First-principles data

CdScAu2Si2 in P-6m2 | DFT-r2SCAN | theoretical density 9.306 g cm⁻³ | mean nearest-neighbour distance 2.616 angstrom | cell parameter a 4.210 angstrom | c-axis length 7.063 angstrom | average distance from the Cd site to its 14 nearest neighbors 3.159 angstrom